Calculated properties

## orthorhombic Ca$_{2}$Pd$_{3}$O$_{5}$ (calcium palladium oxide) (Cmmm), at 15 gigapascals
OFR2 results
remark: doubtful
density of states N(E) averaged over approximately E$_{F}$ ± 0.2 eV: 0.458 states/eV per atom

## rhombohedral intermetallic Sc$_{4}$NiPt$_{2}$Pd (R$\bar{3}$m)
mBEEF results
density of states N(E) averaged over approximately E$_{F}$ ± 0.2 eV: 0.598 states/eV per atom